When the elementary step CH<sub>3</sub>OH* → CH<sub>3</sub>* + OH* over Mo(321) in the presence of 2.7 preadsorbed CH<sub>2</sub>CHCH<sub>2</sub> species per nm² (simulation cell of 1.11 nm² in the surface plane) is calculated with harmonic transition-state theory on RPBE//rev-vdW-DF2 (remark: a structure isn't fully relaxed; the reactant is unbound in this method, so this means little), the lg(k<sub>fwd</sub>/s⁻¹) at 200 °C is 7.3, the lg(k<sub>fwd</sub>/s⁻¹) at 300 °C is 8.6 and the lg(k<sub>fwd</sub>/s⁻¹) at 400 °C is 9.6. When CH<sub>3</sub>OH(ads) → CH<sub>3</sub>O(ads) + H(ads) on acetylacetonate-covered Ir(111) (1.9 ligands/nm²) (1.61 nm² cell, acac: acetylacetonate) is calculated with harmonic transition-state theory on rev-vdW-DF2 (remark: this method missed its lab check on clean surfaces' barriers; the barrier may be too high, as the path starts above the reactants' lowest state), the lg(k<sub>fwd</sub>/s⁻¹) at 200 °C is 7.0, the lg(k<sub>fwd</sub>/s⁻¹) at 300 °C is 8.1, the lg(k<sub>fwd</sub>/s⁻¹) at 400 °C is 8.9 and the common logarithm of the rate constant of the back reaction in s⁻¹ per site, at 300 °C and unit coverages is 7.7. We ran harmonic transition-state theory on optB88-vdW//rev-vdW-DF2 on the cleavage of HCOOH* into CHOH* and O* on the (10-15) face of ruthenium predosed with 1.2 chd per square nanometre (1.69 nm² cell, chd: 1,3-cyclohexadiene) (remark: the same calculation in rev-vdW-DF2 missed its lab check on clean surfaces' barriers) and found that its lg(k<sub>fwd</sub>/s⁻¹) at 200 °C is 5.9, its lg(k<sub>fwd</sub>/s⁻¹) at 300 °C is 7.1, its lg(k<sub>fwd</sub>/s⁻¹) at 400 °C is 7.9 and its common logarithm of the rate constant of the back reaction in s⁻¹ per site, at 300 °C and unit coverages is -1.0. We ran harmonic transition-state theory on RPBE//rev-vdW-DF2 on the MoSi<sub>2</sub>(110) surface step MoO<sub>2</sub>I(a) → MoOI(a) + O(a) (tetragonal phase, Mo/Si-terminated) and found that its lg(k<sub>fwd</sub>/s⁻¹) at 200 °C is 6.7, its lg(k<sub>fwd</sub>/s⁻¹) at 300 °C is 7.7, its lg(k<sub>fwd</sub>/s⁻¹) at 400 °C is 8.4 and its common logarithm of the rate constant of the back reaction in s⁻¹ per site, at 300 °C and unit coverages is 7.4.